DFT results

Au₆In₅Bi [No. 155] by optB86b-vdW -> density of states N(E) averaged over approximately EF ± 0.4 eV 0.376 states/eV per atom
Zr3Bi2Sb [Cmcm], -3% uniaxial strain along [010] by HSE06 -> density of states N(E) averaged over approximately EF ± 0.4 eV 0.474 states/eV per atom, uniaxial tensile stress (negative in compression) -6.029 GPa
Sr₃Rh₇Cu₂ [No. 166], at a pressure of 2.5 GPa by r2SCAN+D3(BJ) -> density of states N(E) averaged over approximately EF ± 0.4 eV 1.016 states/eV per atom
NbMoSeTe₃ [No. 187], uniaxial [1-100] strain of -0.75% by r2SCAN+rVV10 -> density of states N(E) averaged over approximately EF ± 0.4 eV 0.528 states/eV per atom, strain energy Es 0.527 meV/atom, uniaxial tensile stress (negative in compression) -0.819 GPa